TiNb4CN4 (space group C2/m), +3% uniaxial strain along [100], other dimensions held | PBEsol | near-Fermi-level density of states (DOS, window half-width ≈ 0.2 eV): 0.433 states/eV per atom | strain energy: 13.25 meV per atom | stress along the uniaxial loading direction (positive for tension): 13.51 GPa
Al2NP (space group P-4m2) | PBE+D3(BJ) (remark: without LO-TO splitting) | top zone-centre optical mode: 538 1/cm